DFT results

Formula; Space group; System; Functional; Sodium heat of solution [eV]; E_sol(Na) at the solubility limit [eV]; Volume change per Na solute atom [Å³]
Zr3C2; R-3m; dilute Na solute; r2SCAN; 3.17; 3.17; 3.1